- AlKSb<sub>4</sub> [Pnma], gap: own, wavelength: 589, thickness: 500: r²SCAN+rVV10 calculated absorption onset relative to the band gap 0.12 eV, calculated E<sub>P</sub> at the smallest direct gap 0.00 eV, refractive index at 589 nm 4.37, birefringence Δn at 589 nm 0.901
- KInTe2 [I-42d]: an independent-particle absorption spectrum (r²SCAN+rVV10, shifted to HSE06's gap) calculated absorption onset relative to the band gap 0.19 eV
- CdCu<sub>2</sub>S<sub>2</sub>SiTe<sub>2</sub> [C2], gap: HSE06, wavelength: 589, thickness: 500: an independent-particle absorption spectrum (r²SCAN, shifted to HSE06's gap) calculated absorption onset relative to the band gap 0.12 eV, refractive index at 589 nm 3.17, birefringence Δn at 589 nm 0.109
- K2Sb4O11 [C2/m], gap: own, wavelength: 589, thickness: 500: DFT-r2SCAN calculated absorption onset relative to the band gap 0.52 eV, calculated E<sub>P</sub> at the smallest direct gap 0.00 eV, refractive index at 589 nm 1.77, birefringence Δn at 589 nm 0.036
- RaV13O18 [P1], gap: own, wavelength: 227, thickness: 500: r²SCAN+U calculated absorption onset relative to the band gap 0.08 eV, calculated E<sub>P</sub> at the smallest direct gap 0.00 eV, refractive index at 227 nm 2.26, birefringence Δn at 227 nm 0.094
- germanium monotelluride [Pnma], gap: HSE06, wavelength: 589, thickness: 500: an independent-particle absorption spectrum (r²SCAN+D4, shifted to HSE06's gap) calculated absorption onset relative to the band gap 0.64 eV, refractive index at 589 nm 5.07, birefringence Δn at 589 nm 1.896; vs measured: GeTe (R3m): refractive index 6 (polycrystal, 298 K, zero-frequency limit, electronic part only)
- cupromolybdite (Cu<sub>3</sub>Mo<sub>2</sub>O<sub>9</sub>), gap: HSE06, wavelength: 248, thickness: 500: an independent-particle absorption spectrum (r²SCAN+U, shifted to HSE06's gap) calculated absorption onset relative to the band gap 0.08 eV, refractive index at 248 nm 2.43, birefringence Δn at 248 nm 0.252
- GaInS<sub>3</sub> [P6<sub>1</sub>]: an independent-particle absorption spectrum (r²SCAN+rVV10, shifted to HSE06's gap) calculated absorption onset relative to the band gap 0.13 eV, birefringence Δn at 589 nm 0.029, refractive index at 589 nm 2.50